Simulation summary

r²SCAN gives Na<sub>3</sub>Cu<sub>2</sub>OsO<sub>6</sub> (P-1, No. 2) a largest atomic moment of 1.31 μB, a magnetisation of 0.00 T and a lead of parallel spins over the best other order of -56 meV per magnetic atom. r²SCAN gives CsSnBSe3 (P-1) a net moment of 0.00 μB per atom. GGA-PBE predicts that Sm<sub>5</sub>Ru<sub>2</sub> (C2/c, No. 15) (remark: 4f moments left out) has a net moment of 0.00 μB per atom. r2SCAN+rVV10 gives Tl2ThCl6 (C2/c) an energy of formation of -2.02 eV per atom.